Calculated properties

Ca2LaAg2 (P4/mbm, tetragonal) by r2SCAN meta-GGA -> perceptual lightness L* 81, a* (CIELAB colour) 0.00, CIELAB yellow-blue coordinate b* 0.00, C*_ab 1
V8MoCr2 (C2/m, monoclinic) by r2SCAN meta-GGA -> avg. Bader charge (V) 0.24 e, avg. Bader charge (Mo) -0.97 e, avg. Bader charge (Cr) -0.46 e
X2-Y2SiO5 (C2/c) by r2SCAN meta-GGA -> electron effective mass m* 0.64 m0
MgGaCrO4 (P4122, tetragonal) by HSE06 hybrid DFT -> max. abs. magnetic moment per Cr atom (within atomic spheres) 2.48 μ_B
RhPd3Zn4 (Pmmm, orthorhombic) by r2SCAN meta-GGA -> bulk modulus B_0 170 GPa
LaAlV2O8 (P-3m1, trigonal) by r2SCAN meta-GGA -> valence-band separation E_v1 − E_v2 0.34 eV
Ag2Cr2USe6 (C2/m, monoclinic) by r2SCAN meta-GGA -> Cr spin moment magnitude (with SOC) 3.09 μ_B, U spin moment magnitude (with SOC) 1.77 μ_B, total spin magnetic moment with spin-orbit coupling 7.91 μB per formula unit
Mg2GaBi (P4/mmm, tetragonal) by r2SCAN meta-GGA -> energy width ΔE of the hyperbolic window 0.00 eV, mean imaginary dielectric constant ε₂ due to interband transitions at wavelengths of 800 to 2500 nm 44
AlCrS3 (Pnma, orthorhombic) by r2SCAN meta-GGA -> elastic constant C44 22.8 GPa, elastic constant C55 34.8 GPa, elastic constant C66 23.0 GPa
CsSbH2Cl8 (P-1) by r²SCAN+rVV10 -> minimum hydrogen–chlorine bond distance d_min 1.30 angstrom, minimum antimony–chlorine bond distance d_min 2.38 angstrom, minimum cesium–chlorine bond distance d_min 3.58 angstrom
ZrSnSe3S (Pmn21) by r²SCAN+rVV10 -> interband ε_2 at 3 eV 6.3, interband ε_2 at 5 eV 12
Zr3TaMn8 (Cm, monoclinic) by r2SCAN meta-GGA -> magnetization 0.30 T, Fermi-level spin polarization 33 %